{"formula": "orthorhombic Be10Si3O16", "sg": "Pmn2_1", "xc": "r2SCAN", "formation energy from the elements [eV atom⁻¹]": -2.93}
{"formula": "trigonal NiTiMoO6", "sg": "P-31c", "xc": "r²SCAN+U", "formation energy from the elements [eV atom⁻¹]": -2.17}
{"formula": "K4BN2Cl", "sg": "P-1", "xc": "r2SCAN", "formation energy from the elements [eV atom⁻¹]": -0.93}
{"formula": "tetragonal Mn5Co2Al", "sg": "P4/nmm", "xc": "r2SCAN", "formation energy from the elements [eV atom⁻¹]": -0.26}
{"formula": "hexagonal BaAgAs", "sg": "P-6m2", "xc": "HSEsol", "formation energy from the elements [eV atom⁻¹]": -0.91}
{"formula": "SrZnS2", "sg": "P21/c", "xc": "r2SCAN", "formation energy from the elements [eV atom⁻¹]": -1.62}
{"formula": "rhombohedral YCu3CrTc3O12", "sg": "R-3", "xc": "r²SCAN+U", "formation energy from the elements [eV atom⁻¹]": -1.84}
{"formula": "BiInWSe5", "sg": "P21/c", "xc": "r²SCAN+rVV10", "formation energy from the elements [eV atom⁻¹]": -0.54}
{"formula": "monoclinic Rh3Si5", "sg": "P2/m", "case": "without spin polarization", "xc": "r2SCAN", "formation energy from the elements [eV atom⁻¹]": -0.48}
{"formula": "cubic K4FeTe3", "sg": "P2_13", "xc": "r²SCAN+rVV10", "formation energy from the elements [eV atom⁻¹]": -0.93}
{"formula": "monoclinic Sr2Co2ScN3", "sg": "P2/m", "xc": "r2SCAN", "formation energy from the elements [eV atom⁻¹]": -0.89}
{"formula": "tetragonal MgCo", "sg": "P4/mmm", "xc": "r2SCAN", "formation energy from the elements [eV atom⁻¹]": 0.09}
{"formula": "GeWTe3", "sg": "C2/m", "xc": "r²SCAN+rVV10", "formation energy from the elements [eV atom⁻¹]": 0.07}
{"formula": "monoclinic Mo3O5", "sg": "C2/c", "xc": "HSE06", "formation energy from the elements [eV atom⁻¹]": -1.73}
{"formula": "Be8SiB4", "sg": "R3m", "xc": "r2SCAN", "formation energy from the elements [eV atom⁻¹]": 0.04}
{"formula": "monoclinic Be3Sb2P4", "sg": "P2_1/m", "xc": "r²SCAN+rVV10", "formation energy from the elements [eV atom⁻¹]": -0.23}